First-principles data

Formula  Case  Method  Remark  lg(k_upper / s⁻¹) at 100 °C, one-step unimolecular decomposition, sum over channels  lg(k_upper / s⁻¹) at 200 °C, one-step unimolecular decomposition, sum over channels  lg(k_upper / s⁻¹) at 300 °C, one-step unimolecular decomposition, sum over channels  lg(k_upper / s⁻¹) at 400 °C, one-step unimolecular decomposition, sum over channels  Temperature giving an upper bound of 0.01 s⁻¹ on the total first-order rate constant for one-step unimolecular decomposition [°C]
gaseous HfCpCl3  10 Pa in 100 Pa of N2  unimolecular rate theory on PBE0-D3(BJ)  the same calculation in ωB97M-V missed its lab check on main-group rates  -40.1  -27.5  -19.4  -13.7  785